First-principles data

At the harmonic transition-state theory on r2SCAN+rVV10//rev-vdW-DF2 level, the reaction HCl* → Cl* + H* on Si-terminated tetragonal MoSi2(112) precovered with 3.2 Cl per nm² (surface cell area 1.24 nm²) (remark: the same calculation in rev-vdW-DF2 missed its lab check on clean surfaces' barriers; any barrier to entering the layer is left out) shows a log₁₀ of the reaction probability per gas-surface collision at 300 °C, without blocking by the layer of -1.5. According to r2SCAN+rVV10, a single Mo adatom on 4H-SiC(0001), with one H on each top Si atom (allowing chemical reaction with the surface) (remark: this method missed its lab check; it reacts with the surface, and a lower structure may well be missing) has a −E_ads, relative to the free atom (positive for stable adsorption) of 1.29 eV. At the rev-vdW-DF2//r2SCAN+rVV10 level, the reaction RuO4 → RuO3* + O* at a full inhibitor layer of benzotriazole (bound by benzotriazole → C6H4N3* + ½ H2; 4.7 per nm²) on Cu(111) (clean surface) (1.48 nm² supercell) (remark: not checked against measurements; the inhibitors move aside, over an unknown barrier; the top may be a constrained point on the way into the layer) shows a transition-state energy relative to the separated reactants of 1.03 eV and a shift of the transition-state energy by the inhibitor, inhibited less uninhibited surface, each at its best site of 2.83 eV. According to HSE06 + transition-state theory with r2SCAN prefactors, an O vacancy in amorphous In-Ga-Zn oxide (In:Ga:Zn = 1:3:6) (mean over samples) (remark: a learned potential made the glass; not checked against measurements) has a defect diffusivity at 100 °C in charge state +2, as log10(D in cm²/s) of -21.8, a defect diffusivity at 200 °C in charge state +2, as log10(D in cm²/s) of -17.5, a defect diffusivity at 300 °C in charge state +2, as log10(D in cm²/s) of -14.7 and a defect diffusivity at 400 °C in charge state +2, as log10(D in cm²/s) of -12.7.